DFT results

compound  system  theory  upward displacement of the SiF after 118.43 fs [Å]
F-modified Cl-Si(111) (originally one Cl on each top Si, 7.8 F/nm² in place of Cl)  recoil ejection of SiF from the surface, 7.584 eV of recoil energy imparted along the outward normal to the entire SiF moiety, attached via 3 Si–Si bonds with its Si lying 1.61 Å beneath the topmost atom, 1.15 nm² simulation cell, 0 K, single run  r2SCAN molecular dynamics  3.55